First-principles data

| Crystal | Space group | Case | Functional | Remark | Result |
|---|---|---|---|---|---|
| orthorhombic Hf0.5Zr0.5O2 between TiN(111) electrodes | - | O atom (bonded to 1 Zr at 2.02 Å and 3 Ti at 2.09 to 2.11 Å; 3.0 Å from the defect's centre; 1.1 Å outside the electrode's outer plane that the polarization points towards) at interstitial N (1.4 Å outside the electrode's outer plane that the polarization points towards) in a stack | r2SCAN ΔSCF | atoms' shifts narrowly missed their lab check; one small model of the interface; the stack's own moments are left out; the shift's zero is unsure by a few tenths of an eV | oxygen 1s binding-energy shift relative to the mean line of defect-free orthorhombic Hf0.5Zr0.5O2 atoms 3 to 5.5 Å from the metal -0.33 eV |
| V_Ga near the interface of SiO2 with the (1-100) face of GaN | - | GaN side of interface 2, d = 0.6 Å, NN = 3 N + 1 O | DFT-HSE06 | one site in one model | net magnetic moment (spin only) in charge state -2 1 μB; d_min(O-N) across the vacancy, q = -2 2.94 Å; highest Hirshfeld atomic spin density, on N, q = -2 0.77 μB |
| Hf(cyclo[CCHCHCHCH])Cp(NH) adsorbed on Hf/N-terminated HfN(100) | - | - | r2SCAN+rVV10//rev-vdW-DF2 | the same calculation in rev-vdW-DF2 missed its lab check | E_form using solid Hf and CH4, NH3 and H2 gases as references 7.51 eV |
| reaction ScCp2Cl* → Sc(cyclo[CCHCHCHCH])CpCl* + H* on Al/Sc-terminated Al3Sc(111) precovered with 6.9 Cl per nm² | - | periodic surface cell of 2.03 square nanometres | harmonic transition-state theory on optB88-vdW//rev-vdW-DF2 | the same calculation in rev-vdW-DF2 missed its lab check on clean surfaces' barriers; any barrier to entering the layer is left out; may be too fast, as any rise to the separated fragments isn't counted | log10 γ (reaction probability per gas-phase collision with the surface, no blocking by the layer, 300 °C) -4.0 |
| F-terminated Si(100)-(2×1), one F per dimer atom | - | etch step (*Si)2(*SiF)CF + F(g) → (*Si)2CF2 + *SiF• (F• breaking the C-Si dimer bond, from the C side; C in place of the reacting Si atom), in-plane supercell area: 1.18 nm2 | HSE06-D3(BJ)//r2SCAN+rVV10 | not checked against measurements; other bonds change too | reaction energy from the separated reactants to the product -4.33 eV |
| Mo(100) slab, initially bare, with Br surface coverage of 10.1 atoms per square nanometre | - | reaction 1/2 Br2(g) → Br(surface), in-plane supercell area: 0.79 nm2 | rev-vdW-DF2//r2SCAN+rVV10 | r2SCAN+rVV10 missed its lab check; r2SCAN+rVV10's magnetism here may be an artefact | mean differential reaction energy over the range from zero to this coverage -2.42 eV; average reaction energy from 7.6 per nm² to this coverage -1.38 eV |
| silver replacing one molybdenum atom 4.6 Å beneath the silicon-terminated (10-11) face of hexagonal MoSi2 | - | - | RPBE on rescaled rev-vdW-DF2 geometries | the same calculation in rev-vdW-DF2 missed its lab check on pure metals | substitutional formation energy E_form (Ag supplied by solid silver, Mo removed to solid molybdenum) 3.45 eV |
| Mg migration along the Σ9 (221)[1-10] symmetrical tilt grain boundary in fcc Cu | - | - | DFT-PBEsol | the same calculation in r2SCAN missed its lab check | diffusion activation energy along [1-10], including any defect formation 0.88 eV; diffusion activation energy along [11-4], including any defect formation 1.37 eV |
| additional tantalum atom in the amorphous Zr41Si11N48 matrix | - | starting positions at the largest voids, after relaxation, mean over sites | DFT-r2SCAN | a learned potential made the glass | Bader effective charge of Ta at the easiest hop's saddle, positive for electron loss 1.50 e; VB(Ta) at the TS of the lowest-Ea hop 15.8 Å3; on-site magnetic moment of tantalum at the saddle point of the lowest-activation-energy hop 0.1 μB; nearest-neighbor distance of Ta at the saddle point of the lowest-barrier hop 2.04 Å |
| rhombohedral Bi | R-3m, #166 | cleavage on the (10-11) plane, A7-type, interlayer spacing of 2.01 Å at the cleavage plane | PBEsol on rescaled r2SCAN geometries | not checked against measurements | ideal work of separation W_sep to create two unrelaxed surfaces 1.217 J/m^2; ideal cleavage strength (rigid separation, estimated at the opening where the r2SCAN stress peaks) 7.14 GPa |
| BN | F-43m | recoiling B atom, bonded to 4 N, 184-atom cell at 0 K, kicked about 3° off [110], 38° from pointing at a bonded neighbour, on a line that passes 0.1 Å from the B atom 2.5 Å ahead, one trajectory after a recoil of 27.1 eV | PBEsol on r2SCAN geometries | not checked against measurements | trajectory maximum of E_pot − E_pot(perfect crystal) 21.87 eV |
| As2Se3 in non-crystalline form | - | one H2O molecule | r2SCAN on r2SCAN+rVV10 geometries | not checked against measurements; a learned potential made the glass; in some cells one of the path's saddles is unconfirmed, so the barrier may be too low, or a lower path may be missing | median permeation activation energy EP (5 cells, maximum along the most favorable pathway through the glass, measured from the free gas) 0.44 eV; 5-cell median of the bottleneck energy on the easiest diffusion path through the glass, relative to the most stable site 0.83 eV |
| Zn at the (20-21)[1-210] symmetric tilt grain boundary in hcp Ru | - | 1.39 solute atoms per nm² | DFT-PBEsol | the same calculation in r2SCAN missed its lab check | solute segregation energy from its most stable site in bulk Ru to the most favourable segregation site (negative for exothermic segregation) -0.74 eV |
| reaction Ni(tmeda)Cl2* → NiCl2* + tmeda* on Al/Ni-terminated NiAl(110) precovered with 7.3 CH3 per nm² | - | 1.64 nm² cell, tmeda: tetramethylethylenediamine | harmonic transition-state theory on optB88-vdW//rev-vdW-DF2 | the same calculation in rev-vdW-DF2 missed its lab check on clean surfaces' barriers; DFT didn't follow the whole path; may be too fast, as any rise to the separated fragments isn't counted | log10(k1/s⁻¹), forward step, T = 200 °C 4.2; log10(k1/s⁻¹), forward step, T = 300 °C 5.7; log10(k1/s⁻¹), forward step, T = 400 °C 6.8 |
| amorphous In-Ga oxide (In:Ga = 3:1) | - | In atom (bonded to 5 O; 2.94 Å from the defect) at an O vacancy holding two H (charge +2; as one H on metal and a hydroxyl; the missing O was bonded to 3 In and 1 Ga; nearest metals Ga at 2.0 Å, In at 2.1 Å, In at 2.2 Å, In at 2.4 Å and In at 3.6 Å) | DFT-r2SCAN | not checked against measurements; a learned potential made the glass; without the cell's charged background, about 0.2 eV higher per unit of positive charge; with the core hole its sign may differ | In 1s XPS binding energy shift (initial-state approximation) referenced to the mean of all In sites in the defect-free film 0.12 eV; initial-state ΔBE(In 1s) vs. the same atom without the defect 0.23 eV |
| amorphous In-Zn oxide (In:Zn = 1:3) | - | O atom (bonded to 1 In and 2 Zn; to 2 In and 2 Zn without the defect; 3.93 Å from the defect) at an O vacancy holding one H (charge -1; as H on metal; the missing O was bonded to 1 In and 3 Zn; nearest metals Zn at 1.3 Å, In at 2.0 Å, Zn at 2.1 Å, Zn at 2.3 Å and Zn at 3.1 Å) | DFT-r2SCAN | such values missed their lab check; a learned potential made the glass; it may ionize in a larger cell; metals trap two of the electrons, and in HSE06 such forms are almost never as stable as charge +1 | nuclear quadrupole coupling constant C_Q of ¹⁷O 3.52 MHz; quadrupolar asymmetry 0.54 |
| fluorinated (-111) surface of monoclinic HfO2 with 18.3 F atoms per nm² | - | surface F atom (bonded to 2 Hf; 1.4 Å below the adsorbate-free surface's top heavy atom) beside intact adsorbed Sn(NMe2)4, surface concentration Γ = 0.76 nm⁻² | r2SCAN ΔSCF on r2SCAN+rVV10 geometries | its lab check passed, but had no case like this; the surface is metastable, as it has a lower form; a bond of the surface opens | F 1s core-level binding energy (CLBE, from the surface's pre-adsorption vacuum level, aligned to one measured peak) 693.11 eV |
| Ru/Si-terminated CsCl-type RuSi(110) precovered with 7.2 Cl per nm², with SiH4 adsorbed | - | periodic surface cell of 0.97 square nanometres | r2SCAN+rVV10//rev-vdW-DF2 | the same calculation in rev-vdW-DF2 missed its lab check on clean surfaces; the surface itself rearranges; the layer rearranges into a higher form than its reference, and a lower one may exist | energy of adsorption (negative = exothermic) -0.94 eV |
| bare Co(0001) | - | ordered monolayer of the thiol C12H10S (R-SH → RS* + ½ H2, R = biphenyl-4-yl), 3.17 molecules per nm², 1 per cell | rev-vdW-DF2 | this kind of calculation missed its lab check; such changes were mostly too negative | work-function modification Δϕ due to the coating -1.38 eV |
| a-Si2N2O (1.7 NH2 nm⁻², 3.4 OH nm⁻², 3.4 NH nm⁻²) | - | etch step (*NH)2(*O)SiF + HCl(g) → (*NH)2SiClF + *OH (HCl breaking the Si-O back bond), Si site with initial bond lengths Si–F 1.59 Å, Si–O 1.64 Å, Si–N 1.69 and 1.71 Å, 1.64 Å bond cleaved, 1.18 nm² cell | rev-vdW-DF2//r2SCAN+rVV10 | not checked against measurements; one patch of a glass that a learned potential made; one site of one small amorphous model; the surface is metastable, as it has a lower form | product energy relative to the separated reactants at the best site found -0.31 eV |
| alpha-Al2O3 | R-3c, #167 | Zn substituting for Al paired with Mg substituting for Al, charge 0, spin 1, about C1 symmetry, nucleus: O with 3 Al at 1.87 to 2.00 Å and 1 Zn at 2.05 Å, 2.63 Å from the atom with the most spin | r2SCAN on HSE06 geometries | the sign means little, as η is near 1 | nuclear quadrupole coupling constant of ¹⁷O -2.94 MHz |
| shorted FeCAP made of (001)-oriented Pca21 ZrO2 and (111)-oriented, carbon-terminated TaC electrodes | - | 8 cation layers thick, TaC (NaCl structure) strained to the film's in-plane lattice, single-domain state, abrupt interfaces, polarization zero at cubic fluorite | TASK on r2SCAN+rVV10 geometries | the same calculation in r2SCAN+rVV10 missed its lab check; an electrode reconstructed; includes any change in the interface's bonding | n-type SBH difference between polarization states (away from minus toward the electrode) -0.36 eV |
| cubic Au | Fm-3m, #225 | F trapped at a vacancy, exposed to F2 gas at 1 bar, equilibrium vacancy population, compound formation suppressed | RPBE on rescaled r2SCAN geometries | not checked against measurements; it has a very soft mode at the vacancy, so its vibrations are rough; beyond the dilute limit, so only a formal value | base-10 logarithm of the solid solubility of fluorine at 100 °C in atoms per matrix atom 7.3; base-10 logarithm of the solid solubility of fluorine at 400 °C in atoms per matrix atom 3.0; base-10 logarithm of the solid solubility of fluorine at 800 °C in atoms per matrix atom 1.2 |
| amorphous In-Ga-O with In:Ga = 1:1 | - | O atom (neighbours Ga at 1.82 Å (which has 4 O), Ga at 1.87 Å (4 O), In at 2.14 Å (5 O); 2.8 Å from the defect) at an O vacancy (charge +1; the missing O was bonded to 1 In and 2 Ga; nearest metals Ga at 1.6 Å, In at 2.1 Å, Ga at 2.8 Å, In at 3.4 Å and Ga at 3.5 Å) | HSE06 on r2SCAN geometries | not checked against measurements; a learned potential made the glass | ¹⁷O Fermi contact term -48.0 MHz; smallest-magnitude ¹⁷O A-tensor principal component -41.0 MHz; ¹⁷O hyperfine principal value (intermediate in magnitude) -41.3 MHz; largest-magnitude ¹⁷O A-tensor principal component -61.8 MHz |